Computed values

| crystal | case | method | remark | Hirshfeld spin population on each CO ligand |
|---|---|---|---|---|
| gaseous CoI(CO)3⁺ | doublet, cation of: tricarbonyliodocobalt | ωB97X-D3(BJ) | a ground state's spin is unsure | -0.01 |